First-principles data

Calculations on an O atom (bonded to 2 In and 2 Ga; 3.84 Å from the defect) at interstitial H (charge -1; as a hydroxyl; nearest metals Ga at 2.4 Å, Ga at 2.5 Å, Zn at 2.5 Å, Ga at 2.6 Å and In at 2.7 Å) in amorphous InGaZnO4 generated with a cooling rate of 3 K/ps with LAK on r2SCAN geometries (remark: such values missed their lab check; a learned potential made the glass; metals trap two of the electrons, and in HSE06 such forms are almost never as stable as charge +1; includes a lasting rearrangement of the glass) yield a ¹⁷O quadrupole coupling constant (C_Q) of -3.31 MHz.